## HfZrTiPd4As4 (space group No. 1), neutral As monovacancy (V_As) (next to 4 Pd, 2 Ti and 2 Zr), supercell size: 33 atoms, reference: pure elements
hybrid DFT (HSE06) results
remark: doubtful: it includes the strain energy of another functional's geometry
defect formation enthalpy ΔHf: 3.40 eV

## L12-ordered Fe3Pt, Si dopant on a Fe site (Si_Fe), substituted fraction x = 1/24
DFT (PBEsol) results
remark: doubtful
total magnetization of the cell: 60 μ_B

## TlMnVCl6 (space group No. 149), (11-20) face, film thickness 9.5 Å
SevenNet-0 (machine-learned potential) results
γ_surf: 0.14 J/m²

## Ba3SiO5 (tribarium silicate) (space group No. 215), neutral interstitial He atom (He_i), 36-atom supercell
EV93 results
remark: doubtful: the cells may differ in a second way, such as a distortion that only some of them made, so their differences needn't come from the stated change
calculated widest band gap in the vicinity of the Fermi level: 3.706 eV
calculated E_gap (HOMO-LUMO): 3.706 eV

## Ca3CrN3 (space group No. 63), (001) face, film thickness 5.0 Å
DFT (r2SCAN) results
CBM depth below vacuum: 2.74 eV

## ZrPd2Sb (space group No. 194), Si dopant on a Sb site (Si_Sb), substituted fraction x = 1/8
HISS results
density of states N(E) averaged over approximately EF ± 0.4 eV: 0.390 states/eV per atom

## Ba4SnSi2Ge9 (space group No. 8)
HSE12s results
calculated Eg: 0.00 eV

## K2MnCl6 (potassium hexachloromanganate(IV)) (space group No. 225)
r2SCAN+rVV10 results
largest local magnetic moment (spin contribution): 3.002 μ_B

## Na2TlAs (space group No. 11), (010) face, film thickness 11.3 Å
HISS+SOC results
calculated Eg: 0.89 eV

## Au2AgTe4 (space group No. 15)
TM results
density of states N(E) averaged over approximately EF ± 0.4 eV: 0.416 states/eV per atom

## SrAu2In (space group No. 194), (10-10) face, film thickness 4.1 Å
DFT (r2SCAN) results
density of states N(E) averaged over approximately EF ± 0.2 eV: 0.468 states/eV per atom

## CaIn2Bi2 (space group No. 194), (10-10) face, film thickness 8.0 Å
DFT (LDA) results
work function: 4.17 eV

## MoFeIr6 (space group No. 123), neutral Mo monovacancy (V_Mo), 32-atom supercell
DFT (PBEsol) results
remark: not the ground state; doubtful
total magnetization of the cell: 11.93 μ_B

## CoPdNi3 (space group Cm), (010) surface, 3.8 Å film
DFT (PBEsol) results
γ_surf: 2.44 J/m²

## Ti3Rh2Pt2 (space group No. 12), Al dopant on a Pt site (Al_Pt), substituted fraction x = 1/8
DFT (r2SCAN) results
density of states N(E) averaged over approximately EF ± 0.4 eV: 0.779 states/eV per atom

## MgTa4Rh5 (space group No. 123), (101) face, film thickness 11.4 Å
DFT (LDA) results
remark: doubtful: it includes the strain energy of another functional's geometry
γ_surf: 2.73 J/m²

## CaYAgCu (space group No. 216), neutral Ca monovacancy (V_Ca), supercell size: 32 atoms, reference: pure elements
DFT (LDA) results
remark: doubtful: it includes the strain energy of another functional's geometry
defect formation enthalpy ΔHf: 2.94 eV

## In8PAs3Sb4 (space group Pm), neutral In vacancy (site 5 of 8), 32-atom cell
DFT (r2SCAN) results
calculated E_gap (HOMO-LUMO): 0.000 eV

## IrRh (space group No. 166), neutral Rh monovacancy (V_Rh), 32-atom supercell
hybrid DFT (HSE06) results
density of states N(E) averaged over approximately EF ± 0.4 eV: 0.802 states/eV per atom

## Zr2Co2Al (space group No. 127)
PET-OMat-S (machine-learned potential) results
isotropic shear modulus μ (Hill approximation): 43.55 GPa
Young's modulus E in the Hill approximation: 118.2 GPa
elastic constant C11: 182.7 GPa
elastic constant C12: 102.0 GPa
elastic constant C13: 123.4 GPa
elastic constant C33: 175.4 GPa

## MnBiNbO5 (space group P1)
BEEF-vdW results
largest local magnetic moment (spin contribution): 4.475 μ_B

## Ta3W2Mo3 (space group R-3m)
hybrid DFT (HSE06) results
density of states N(E) averaged over approximately EF ± 0.4 eV: 0.468 states/eV per atom

## Cu3Au-type VIr3, Ru dopant on an Ir site (Ru_Ir), substituted fraction x = 1/24
HSE12s results
density of states N(E) averaged over approximately EF ± 0.4 eV: 0.349 states/eV per atom

## In5P2As3 (space group No. 8), neutral In monovacancy (V_In) (site 5 of 5), 30-atom supercell
DFT (r2SCAN) results
mean outward relaxation of the nearest neighbours around the defect: -0.209 Å
maximum displacement of a host atom from its unrelaxed position: 0.303 Å

## YHSe2, neutral Se monovacancy (V_Se) (4-fold site) in a sheet, supercell size: 32 atoms, reference: pure elements
DFT (LDA) results
remark: doubtful: it includes the strain energy of another functional's geometry
defect formation enthalpy ΔHf: 4.60 eV

## CuAlTe2 (space group Pm), sheet, 3 layers
HISS results
CBM depth below vacuum: 3.17 eV

## HfPt4S4Se6 (space group Cm), sheet, 1 layer
rVV10 results
harmonic mean of the directional hole effective masses: 0.254 m0

## FeCoPd2 (space group No. 139)
TASK results
density of states N(E) averaged over approximately EF ± 0.2 eV: 0.587 states/eV per atom
mean Fermi velocity ⟨vF⟩: 4.340 10⁵ m/s
spin polarisation near the Fermi level: -61.41 %
largest local magnetic moment (spin contribution): 3.380 μ_B

## Ru2O5 (space group No. 15), Cl dopant on an O site (Cl_O) (site 3 of 3), substituted fraction x = 1/20
DFT (r2SCAN) results
ΔE_sub: 2.35 eV

## Sr2Pd4P3 (space group I-4m2), (100) surface, 6.3 Å film
DFT (PBEsol) results
work function: 3.93 eV

## Nb4InTe4Se4 (space group No. 216), (001) face, film thickness 11.0 Å
DFT (PBEsol) results
density of states N(E) averaged over approximately EF ± 0.2 eV: 0.399 states/eV per atom

## AuAg4Al (space group No. 65), (100) face, film thickness 7.8 Å
hybrid DFT (HSE06) results
remark: doubtful: it includes the strain energy of another functional's geometry
γ_surf: 0.96 J/m²